a free-standing (112) film of 8 cation layers cut from tetragonal (P42/nmc) Hf0.5Zr0.5O2, indexed on a 3.6 × 3.6 × 5.2 Å cell, Hf and Zr in alternate planes, with 3 HCl taken up on each face per 37 Å² cell
functional: one-shot HSE06 on r2SCAN+rVV10 orbitals and geometries
remark: not checked against measurements; it may have no barrier to the lower form; sensitive to the arrangement of H; only metastable; the k-mesh can miss a band edge
ionization energy of the surface with the higher vacuum level: 8.75 eV
lower of the two faces' vacuum levels minus the valence band edge energy: 8.60 eV
EA (higher-vacuum-level surface): 3.88 eV
EA (lower-vacuum-level face): 3.73 eV